First-principles data

1. monoclinic hafnium oxide, complex of a zirconium substitutional on hafnium and a lanthanum substitutional on hafnium, charge +1, spin 1, about C1 symmetry, nucleus: O with 1 O at 2.10 Å and 4 Hf at 2.20 to 2.45 Å, 4.9 Å from the atom with the most spin: HSE ¹⁷O principal hyperfine coupling constant (smallest in magnitude) -1.01 MHz, intermediate-magnitude principal value of the ¹⁷O hyperfine tensor -1.47 MHz, principal component of A(¹⁷O) with the largest absolute value -110 MHz, core contribution to the ¹⁷O Fermi contact term 31.0 MHz
2. θ-Al2O3 (C2/m), N on O's site next to interstitial H, charge +1, spin 1/2, on the O site with 3 Al at a mean 1.79 Å, about C1 symmetry, nucleus: O with 3 Al at 1.75 to 1.88 Å, 2.84 Å from the atom with the most spin: HSE (remark: this charge is never the stable one) ¹⁷O principal hyperfine coupling constant (smallest in magnitude) 0.10 MHz, intermediate-magnitude principal value of the ¹⁷O hyperfine tensor 0.13 MHz, principal component of A(¹⁷O) with the largest absolute value -7.07 MHz, core contribution to the ¹⁷O Fermi contact term 1.68 MHz
3. monoclinic zirconia (P21/c), complex of an yttrium substitutional on zirconium and a tantalum substitutional on zirconium, charge -1, spin 1/2, about C1 symmetry, nucleus: O with 1 Zr at 2.01 Å, 1 Ta at 2.03 Å and 1 Y at 2.29 Å, 2.03 Å from the atom with the most spin: HSE ¹⁷O principal hyperfine coupling constant (smallest in magnitude) -0.16 MHz, intermediate-magnitude principal value of the ¹⁷O hyperfine tensor 7.54 MHz, principal component of A(¹⁷O) with the largest absolute value 8.40 MHz, core contribution to the ¹⁷O Fermi contact term 0.06 MHz
4. alpha-quartz SiO2 (P3221), Ag on Si's site, charge +1, spin 1, about C1 symmetry, nucleus: O with 2 Si at 1.60 to 1.62 Å, 5.35 Å from the atom with the most spin: HSE (remark: a lower, rearranged state exists; may be spin-contaminated) ¹⁷O principal hyperfine coupling constant (smallest in magnitude) 4.51 MHz, intermediate-magnitude principal value of the ¹⁷O hyperfine tensor 4.62 MHz, principal component of A(¹⁷O) with the largest absolute value -11.7 MHz, core contribution to the ¹⁷O Fermi contact term 4.41 MHz